HSE06 gives CaCu₂O₃ (space group #59) (ε_biax = +1% in the (001) plane) a D(E) averaged from about 0.4 eV below to about 0.4 eV above E_F of 0.203 states/eV per atom, an elastic strain energy of 1.571 meV per atom and an average of the two in-plane principal stresses (tension taken as positive) of 1.971 GPa.